Q: What does HSE06 on a learned potential's paths give for migration of the Cu vacancy in triclinic copper tungstate (P-1) (ion charge: 2, path: the easiest)?
A: The migration barrier Em is 1.41 eV.

Q: What does r2SCAN with HSE06 band edges give for S_In in AuInS (P2_1/c) (in the growth that favours it most)?
A: The formation energy (charge -3, Fermi level at VBM) is 6.59 eV.